Task: estimate the r²SCAN result for missing O atom with S added, near the boundary of amorphous SiO2 on amorphous InGaZnO4 (model 2) (1.7 Å from interface 1 on the amorphous SiO2 side) (remark: one site in one model; shallow levels aren't counted).
Answer: equilibrium charge state for EF = E_VBM of a-InGaZnO4 2 e and most stable charge state when EF lies at the CBM of a-InGaZnO4 0.00 e

Task: estimate the PBE0-D3(BJ)//ωB97X-D3(BJ) result for the reactant complex of the gas-phase protolysis MoCl5 + HN(CH3)2 → Mo(N(CH3)2)Cl4 + HCl (doublet) (remark: not checked against measurements).
Answer: enthalpy at 298 K with respect to the infinitely separated reactants -114.6 kJ mol⁻¹

Task: estimate the r²SCAN+rVV10//rev-vdW-DF2 result for the reaction Mo((CH3)3CN)2(N(CH3)2)2* → Mo((CH3)3CN)(N(CH3)2)2* + (CH3)3CN* on Mo(110) precovered with 3.4 C2H5 per nm² (supercell area of 1.75 nm²) (remark: the same calculation in rev-vdW-DF2 missed its lab check on clean surfaces' barriers).
Answer: ETS relative to the gas-phase reactant -2.18 eV and difference in gas-referenced transition-state energy between the covered and clean surfaces (covered − clean) 2.64 eV

Q: What does r²SCAN+rVV10 on r²SCAN geometries give for cleavage on the (10-10) plane of Zn [P63/mmc] (cut between atomic planes 1.51 Å apart) (remark: not checked against measurements; may depend on the slab's thickness)?
A: The Griffith work of fracture after relaxation in a 1×1 in-plane cell (both fracture surfaces together) is 2.18 J/m2.